Simulation summary

Ba3 Ni1 O4 in #167 by DFT-HSE06 → calculated widest band gap in the vicinity of the Fermi level 3.528 eV, calculated E<sub>LUMO</sub> − E<sub>HOMO</sub> 3.528 eV, highest spin magnetic moment among all atomic sites 1.516 Bohr magnetons
KTaO3 in Pm-3m, Li substituting for Ta, 1 in 8 by DFT-r2SCAN → calculated widest band gap in the vicinity of the Fermi level 2.346 eV, calculated E<sub>LUMO</sub> − E<sub>HOMO</sub> 0.000 eV; vs experimental value: undoped KTaO3 (Pm-3m): band gap 3.4 eV